Calculated properties

Calculations on Al3AsP2 (No. 44) with PBE yield a volume of 22 Å³/atom. Calculations on the Cu_Cd defect (site 1 of 3) in ordered Cd0.5Zn0.5O (No. 156) (sublattice concentration 1/9) with PBE yield a lattice constant a of 3.421 Å, a lattice constant c of 16.97 Å, a mean distance from the doped site to its 4 nearest neighbours of 1.986 Å and a change in volume per atom of -2.059 %.